Computed values

Formula  System  Functional  Remark  Energy of the final state relative to the neutral passivated site alone and a hole at the valence edge of 4H-SiC [eV]
C dangling bond back-bonded to three Si atoms near the interface of SiO2 on the polar (0001) and (000-1) faces of 4H-SiC  0.8 Å into the 4H-SiC from interface 2, the C face, (000-1), of 4H-SiC against SiO2, total charge +1, reaction: C-F → bare C + F in a nearby bond  HISS  one path at one site in one model; not checked against measurements  2.94